crystal & space group & system & functional & remark & result \\
\hline
Cu$_2$GaAlS$_4$ & I$\bar{4}$2m & - & DFT-PBEsol & - & lowest optical phonon at the zone centre (negative if imaginary) 88.93 cm⁻¹ \\
GaBiS2 & P2/c & - & DFT-HSE06 & - & volume 22.5 Å³/atom \\
Ge4As7N & R3 & on the lattice of Si4As7N & r2SCAN+rVV10 & - & calculated band gap 0.00 eV \\
Ga3SbTe2 & P-3m1 & - & DFT (LDA) & - & volume 23.6 Å³/atom \\
Ti$_3$MnAu$_8$ & Immm & - & DFT-PBEsol & doubtful: it relaxed to a cell whose proportions differ from the given one's by over 8% & volume 16.4 Å³/atom \\
Ga4Al2N5Sb & P3m1 & - & DFT-HSE06 & - & calculated band gap 0.00 eV \\
HgAlSCl & P3m1 & - & DFT (LDA) & - & elastic constant C13 8.55 GPa; elastic constant C33 34.49 GPa; elastic constant C44 5.69 GPa; Poisson's ratio (Hill average) 0.287 \\
ZrPdCu & I4mm & - & WC & - & calculated band gap 0.00 eV \\